Relaxed structures from a DFT study of the reaction H2O* → OH* + H* on Ir(211) precovered with 14.6 F per nm²

They can include metastable forms and reference structures, such as a clean host or a free molecule. Learned potentials proposed many of the starting structures, and made any amorphous part.

A slab (F16Ir72), relaxed in rev-vdW-DF2 with the first 36 atoms held:
88
Lattice="10.5678 0 0 -2.1136 10.3543 0 0 0 25" pbc="T T F"
Ir 9.511 0.863 6
Ir 7.397 2.589 6
Ir 5.284 4.314 6
Ir 3.17 6.04 6
Ir 1.057 7.766 6
Ir -1.057 9.492 6
Ir 3.523 0 6.788
Ir 1.409 1.726 6.788
Ir -0.705 3.451 6.788
Ir 7.75 5.177 6.788
Ir 5.636 6.903 6.788
Ir 3.523 8.629 6.788
Ir 5.988 0.863 7.575
Ir 3.875 2.589 7.575
Ir 1.761 4.314 7.575
Ir -0.352 6.04 7.575
Ir 8.102 7.766 7.575
Ir 5.988 9.492 7.575
Ir 0 0 8.363
Ir 8.454 1.726 8.363
Ir 6.341 3.451 8.363
Ir 4.227 5.177 8.363
Ir 2.114 6.903 8.363
Ir 0 8.629 8.363
Ir 2.466 0.863 9.151
Ir 0.352 2.589 9.151
Ir 8.806 4.314 9.151
Ir 6.693 6.04 9.151
Ir 4.579 7.766 9.151
Ir 2.466 9.492 9.151
Ir 7.045 0 9.938
Ir 4.932 1.726 9.938
Ir 2.818 3.451 9.938
Ir 0.705 5.177 9.938
Ir -1.409 6.903 9.938
Ir 7.045 8.629 9.938
Ir 9.492 0.843 10.733
Ir 7.375 2.564 10.729
Ir 5.268 4.294 10.73
Ir 3.154 6.013 10.735
Ir 1.054 7.744 10.697
Ir -1.084 9.487 10.705
Ir 1.394 1.715 11.512
Ir 9.86 3.444 11.5
Ir 7.742 5.163 11.503
Ir 5.631 6.891 11.501
Ir 3.525 8.603 11.474
Ir 1.377 10.335 11.467
Ir 5.993 0.875 12.33
Ir 3.875 2.568 12.346
Ir 1.778 4.307 12.349
Ir -0.354 6.045 12.317
Ir 8.107 7.764 12.319
Ir 5.978 9.51 12.354
Ir 0.039 0.033 13.045
Ir 6.38 3.499 13.046
Ir 2.138 6.95 13.047
Ir -0.006 8.607 13.029
Ir 8.499 1.79 13.052
Ir 4.275 5.225 13.056
Ir 2.434 9.483 13.737
Ir 2.481 0.806 13.801
Ir 0.375 2.616 13.807
Ir 8.838 4.343 13.789
Ir 6.715 6.069 13.793
Ir 4.581 7.786 13.796
Ir 4.822 1.561 14.606
Ir 2.751 3.298 14.623
Ir 0.645 5.151 14.602
Ir -1.374 6.945 14.586
Ir 6.998 8.54 14.598
Ir 4.763 10.237 14.62
F 8.179 1.447 15.079
F 6.104 3.143 15.078
F 4.014 4.88 15.094
F 1.862 6.777 15.139
F 8.211 10.136 15.1
F 2.195 0.193 15.62
F 0.018 2.202 15.645
F 8.499 3.968 15.636
F 6.429 5.664 15.645
F 4.235 7.355 15.639
F 3.722 2.394 16.224
F 1.66 4.228 16.17
F -0.418 6.067 16.196
F 8.16 7.747 16.186
F 5.878 9.343 16.166
F 5.799 0.627 16.254
